Simulation summary

[MGGAC] Ga2Sb2SeSTe4 (P2/m, No. 10) (remark: doubtful): density of states within about 0.2 eV of the Fermi level = 0.354 states/eV per atom
[DFT-HSE06] La2CoNi5Cu4 (Cmmm, No. 65) (remark: doubtful: it includes the strain energy of another functional's geometry): energy of formation = -0.2 eV per atom
[DFT-r2SCAN] Mg2TaN3 (Cmc21, No. 36): shear modulus (Hill average) = 57.67 GPa, Young's modulus (Hill average) = 151.0 GPa, Poisson's ratio (Hill average) = 0.310, longitudinal speed of sound in a polycrystal = 6.052 km/s, transverse speed of sound in a polycrystal = 3.178 km/s
[DFT-PBEsol] Mn3Si (trimanganese silicide) (Pm-3m, No. 221): energy of formation = -0.2 eV per atom [measured: Mn3Si (Fm-3m): formation enthalpy -103 kJ/mol (298 K)]
[rev-vdW-DF2] TeSe2 (Cmmm, No. 65): computed band gap = 0.0 eV
[DFT-r2SCAN] AgHg2Ga (R3m, No. 160): lowest optical phonon at the zone centre (negative if imaginary) = 29.22 cm⁻¹
[DFT-HSE06] Mg2CdZnSe4 (R3m, No. 160): computed smallest direct gap = 2.305 eV
[SevenNet-0 (machine-learned potential)] Ga3Al2As2Sb3 (R3m, No. 160) (remark: without LO-TO splitting): top optical phonon = 295 cm⁻¹
[PET-MAD-S 1.6 (machine-learned potential)] Hf8CuRuRh2 (I4/mmm, No. 139): volume = 19 Å³ per atom
[HISS] AgCuCdSnSeS3 (P1, No. 1), -1.5% biaxial strain in the (010) plane: computed band gap = 1.7 eV
[rev-vdW-DF2] LaOsSi3 (I4mm): density of states within about 0.2 eV of the Fermi level = 0.377 states/eV per atom
[DFT-r2SCAN] BaGa2As2 (R-3m): lattice constant a = 4.130 Å, lattice constant c = 26.45 Å, density = 5.440 g/cm³, mean distance to the nearest neighbour = 2.656 Å [measured: BaGa2As2 (phase not stated): density 5.53 g/cm³ (200 K, calculated from X-ray cell)]
[r²SCAN+D3(BJ)] Sb4S2TeSe3 (Pm, No. 6): hole mass (harmonic mean over directions) = 0.174 m_e, highest zone-centre vibration of the computed cell = 236.2 cm⁻¹, energy of mixing from Sb2STe2 and Sb2SSe2 in the R-3m structure = 1.036 meV/atom
[DFT-PBEsol] InAl5AsSb5 (P3m1, No. 156), at 1.5 GPa (remark: without LO-TO splitting): top optical phonon = 364 cm⁻¹
[DFT-HSE06] Mo3TeS8 (R-3m): computed band gap = 0.0 eV
[AM05+U] SrZnTeO5 (C2/c, No. 15) (remark: doubtful): hole mass (harmonic mean over directions) = 2.311 m_e
[DFT-r2SCAN] Hf3ZrS8 (P2/m): computed smallest direct gap = 0.851 eV
[BEEF-vdW] Mg2Au2AlGa (P-4m2): volume = 21 Å³ per atom
[DFT (LDA)] CaMg2S3 (Immm, No. 71): mean electron mass = 0.24 electron masses
[HSE06+D3] BBr3 (boron(III) bromide) (P63/m, No. 176), at 3 GPa: computed band gap = 4.6 eV
[DFT (LDA)] HfTiS4 (C2/c, No. 15): computed band gap = 0.3 eV
[r²SCAN+D3(BJ)-ATM] tetragonal perovskite potassium metaniobate: computed smallest direct gap = 2.905 eV
[DFT-PBEsol] RuPt (R-3m, No. 166): volume = 14 Å³ per atom
[r²SCAN+D3(BJ)] ZrTi2SSe5 (P3m1, No. 156) (remark: without LO-TO splitting): top optical phonon = 333 cm⁻¹